[r2SCAN] (010)-oriented Fe5Ga2Si surface (space group C2/m): surface energy = 1.66 J m-2